Calculated properties

- marcasite-type OsP2: r2SCAN rms atomic displacement of osmium per Cartesian direction at 298 K 0.043 Å, rms atomic displacement of phosphorus per Cartesian direction at 298 K 0.054 Å
- AgCrTeO6 (Cc): r2SCAN rms atomic displacement of silver per Cartesian direction at 298 K 0.081 Å, rms atomic displacement of chromium per Cartesian direction at 298 K 0.072 Å, rms atomic displacement of tellurium per Cartesian direction at 298 K 0.067 Å, rms atomic displacement of oxygen per Cartesian direction at 298 K 0.086 Å
- Sc6Al2O (#225): r2SCAN rms atomic displacement of scandium per Cartesian direction at 298 K 0.090 Å, rms atomic displacement of aluminum per Cartesian direction at 298 K 0.087 Å, rms atomic displacement of oxygen per Cartesian direction at 298 K 0.083 Å
- TaMnP (#62): r2SCAN rms atomic displacement of tantalum per Cartesian direction at 298 K 0.058 Å, rms atomic displacement of manganese per Cartesian direction at 298 K 0.060 Å, rms atomic displacement of phosphorus per Cartesian direction at 298 K 0.059 Å
- Ni2GaSbO6 (R3): r²SCAN+U rms atomic displacement of nickel per Cartesian direction at 298 K 0.062 Å, rms atomic displacement of gallium per Cartesian direction at 298 K 0.061 Å, rms atomic displacement of antimony per Cartesian direction at 298 K 0.051 Å, rms atomic displacement of oxygen per Cartesian direction at 298 K 0.067 Å
- Na5OsO6 (#12): r2SCAN rms atomic displacement of sodium per Cartesian direction at 298 K 0.117 Å, rms atomic displacement of osmium per Cartesian direction at 298 K 0.064 Å, rms atomic displacement of oxygen per Cartesian direction at 298 K 0.084 Å
- CuGa3As2Te2 (#115): r²SCAN+rVV10 rms atomic displacement of copper per Cartesian direction at 298 K 0.120 Å, rms atomic displacement of gallium per Cartesian direction at 298 K 0.098 Å, rms atomic displacement of arsenic per Cartesian direction at 298 K 0.089 Å, rms atomic displacement of tellurium per Cartesian direction at 298 K 0.096 Å
- Ca3NiMnO6 (#167): r²SCAN+U rms atomic displacement of calcium per Cartesian direction at 298 K 0.074 Å, rms atomic displacement of nickel per Cartesian direction at 298 K 0.075 Å, rms atomic displacement of manganese per Cartesian direction at 298 K 0.055 Å, rms atomic displacement of oxygen per Cartesian direction at 298 K 0.077 Å
- Zr5Pb3O (P63/mcm): r2SCAN rms atomic displacement of zirconium per Cartesian direction at 298 K 0.080 Å, rms atomic displacement of lead per Cartesian direction at 298 K 0.074 Å, rms atomic displacement of oxygen per Cartesian direction at 298 K 0.106 Å
- AlNbO4 (#12): r2SCAN rms atomic displacement of aluminum per Cartesian direction at 298 K 0.069 Å, rms atomic displacement of niobium per Cartesian direction at 298 K 0.059 Å, rms atomic displacement of oxygen per Cartesian direction at 298 K 0.080 Å
- Ba3InSe4Br (#140): r²SCAN+rVV10 rms atomic displacement of barium per Cartesian direction at 298 K 0.123 Å, rms atomic displacement of indium per Cartesian direction at 298 K 0.104 Å, rms atomic displacement of selenium per Cartesian direction at 298 K 0.126 Å, rms atomic displacement of bromine per Cartesian direction at 298 K 0.156 Å
- CaHg2 (#191): r2SCAN rms atomic displacement of calcium per Cartesian direction at 298 K 0.134 Å, rms atomic displacement of mercury per Cartesian direction at 298 K 0.145 Å
- Pb2Cu3O2(NO3)2(SeO3)2 (#36): r²SCAN+rVV10 rms atomic displacement of lead per Cartesian direction at 298 K 0.109 Å, rms atomic displacement of copper per Cartesian direction at 298 K 0.102 Å, rms atomic displacement of nitrogen per Cartesian direction at 298 K 0.134 Å, rms atomic displacement of selenium per Cartesian direction at 298 K 0.099 Å, rms atomic displacement of oxygen per Cartesian direction at 298 K 0.148 Å
- AgZr2(PO4)3 (#167): r2SCAN rms atomic displacement of silver per Cartesian direction at 298 K 0.373 Å, rms atomic displacement of zirconium per Cartesian direction at 298 K 0.073 Å, rms atomic displacement of phosphorus per Cartesian direction at 298 K 0.077 Å, rms atomic displacement of oxygen per Cartesian direction at 298 K 0.117 Å
- RbSmP4O12 (#15): r2SCAN rms atomic displacement of rubidium per Cartesian direction at 298 K 0.165 Å, rms atomic displacement of samarium per Cartesian direction at 298 K 0.076 Å, rms atomic displacement of phosphorus per Cartesian direction at 298 K 0.082 Å, rms atomic displacement of oxygen per Cartesian direction at 298 K 0.109 Å
- BaGe4O9 (#150): r2SCAN rms atomic displacement of barium per Cartesian direction at 298 K 0.099 Å, rms atomic displacement of germanium per Cartesian direction at 298 K 0.068 Å, rms atomic displacement of oxygen per Cartesian direction at 298 K 0.089 Å
- SnSe2 (Fd-3m): r²SCAN+rVV10 rms atomic displacement of tin per Cartesian direction at 298 K 0.103 Å, rms atomic displacement of selenium per Cartesian direction at 298 K 0.104 Å
- Na4Ga3Ge3O12(BH4) (P-43n): r2SCAN rms atomic displacement of sodium per Cartesian direction at 298 K 0.129 Å, rms atomic displacement of gallium per Cartesian direction at 298 K 0.092 Å, rms atomic displacement of germanium per Cartesian direction at 298 K 0.088 Å, rms atomic displacement of hydrogen per Cartesian direction at 298 K 0.229 Å, rms atomic displacement of boron per Cartesian direction at 298 K 0.145 Å, rms atomic displacement of oxygen per Cartesian direction at 298 K 0.115 Å
- delafossite CuGaO2 (#166): r2SCAN rms atomic displacement of copper per Cartesian direction at 298 K 0.098 Å, rms atomic displacement of gallium per Cartesian direction at 298 K 0.063 Å, rms atomic displacement of oxygen per Cartesian direction at 298 K 0.068 Å
- Sr2DyNbO6 (P21/c): r2SCAN rms atomic displacement of strontium per Cartesian direction at 298 K 0.088 Å, rms atomic displacement of dysprosium per Cartesian direction at 298 K 0.063 Å, rms atomic displacement of niobium per Cartesian direction at 298 K 0.058 Å, rms atomic displacement of oxygen per Cartesian direction at 298 K 0.092 Å
- Ba2YCu5S6 (#12): r2SCAN rms atomic displacement of barium per Cartesian direction at 298 K 0.100 Å, rms atomic displacement of yttrium per Cartesian direction at 298 K 0.083 Å, rms atomic displacement of copper per Cartesian direction at 298 K 0.124 Å, rms atomic displacement of sulfur per Cartesian direction at 298 K 0.093 Å
- Lu2O2S (#164): r2SCAN rms atomic displacement of lutetium per Cartesian direction at 298 K 0.062 Å, rms atomic displacement of oxygen per Cartesian direction at 298 K 0.071 Å, rms atomic displacement of sulfur per Cartesian direction at 298 K 0.071 Å
- NiTiTeO6 (#163): r²SCAN+U rms atomic displacement of nickel per Cartesian direction at 298 K 0.074 Å, rms atomic displacement of titanium per Cartesian direction at 298 K 0.072 Å, rms atomic displacement of tellurium per Cartesian direction at 298 K 0.059 Å, rms atomic displacement of oxygen per Cartesian direction at 298 K 0.073 Å
- Mn2CoGa (#44): r2SCAN rms atomic displacement of manganese per Cartesian direction at 298 K 0.073 Å, rms atomic displacement of cobalt per Cartesian direction at 298 K 0.072 Å, rms atomic displacement of gallium per Cartesian direction at 298 K 0.077 Å
- Mg2OS (#59): r2SCAN rms atomic displacement of magnesium per Cartesian direction at 298 K 0.087 Å, rms atomic displacement of oxygen per Cartesian direction at 298 K 0.071 Å, rms atomic displacement of sulfur per Cartesian direction at 298 K 0.079 Å
- ZnNiP4O12 (#15): r²SCAN+U rms atomic displacement of zinc per Cartesian direction at 298 K 0.085 Å, rms atomic displacement of nickel per Cartesian direction at 298 K 0.074 Å, rms atomic displacement of phosphorus per Cartesian direction at 298 K 0.073 Å, rms atomic displacement of oxygen per Cartesian direction at 298 K 0.101 Å
- perovskite BaZrS3 (Pnma): r²SCAN+rVV10 rms atomic displacement of barium per Cartesian direction at 298 K 0.119 Å, rms atomic displacement of zirconium per Cartesian direction at 298 K 0.088 Å, rms atomic displacement of sulfur per Cartesian direction at 298 K 0.109 Å
- MnCr2Se6 (#12): r²SCAN+rVV10 rms atomic displacement of manganese per Cartesian direction at 298 K 0.093 Å, rms atomic displacement of chromium per Cartesian direction at 298 K 0.102 Å, rms atomic displacement of selenium per Cartesian direction at 298 K 0.096 Å
- CrPSeS3 (#12): r²SCAN+rVV10 rms atomic displacement of chromium per Cartesian direction at 298 K 0.095 Å, rms atomic displacement of phosphorus per Cartesian direction at 298 K 0.096 Å, rms atomic displacement of selenium per Cartesian direction at 298 K 0.097 Å, rms atomic displacement of sulfur per Cartesian direction at 298 K 0.112 Å
- CsSbO(OH)4 (#2): r2SCAN rms atomic displacement of cesium per Cartesian direction at 298 K 0.147 Å, rms atomic displacement of antimony per Cartesian direction at 298 K 0.118 Å, rms atomic displacement of oxygen per Cartesian direction at 298 K 0.147 Å, rms atomic displacement of hydrogen per Cartesian direction at 298 K 0.183 Å
- BaTe2F10 (C2/c): r²SCAN+rVV10 rms atomic displacement of barium per Cartesian direction at 298 K 0.118 Å, rms atomic displacement of tellurium per Cartesian direction at 298 K 0.115 Å, rms atomic displacement of fluorine per Cartesian direction at 298 K 0.154 Å
- KSrAsO4·8H2O (#109): r2SCAN rms atomic displacement of potassium per Cartesian direction at 298 K 0.140 Å, rms atomic displacement of strontium per Cartesian direction at 298 K 0.117 Å, rms atomic displacement of hydrogen per Cartesian direction at 298 K 0.177 Å, rms atomic displacement of arsenic per Cartesian direction at 298 K 0.096 Å, rms atomic displacement of oxygen per Cartesian direction at 298 K 0.139 Å